RPBE predicts that Pt4/Pt(111) (most stable configuration found, no reaction with the surface) (remark: the same calculation in r2SCAN+rVV10 missed its lab check) has an Eb/n relative to isolated adatoms (positive = attractive) of 0.27 eV, an energy cost of splitting off one atom as an isolated adatom of 0.26 eV, an E_f/atom, referenced to the bulk metal of 0.68 eV, an average binding energy per atom of the supported cluster, free-atom reference (positive = bound) of 4.15 eV and an E_2 + E_2 − EN (adsorbed clusters, N the total number of atoms) of 0.62 eV.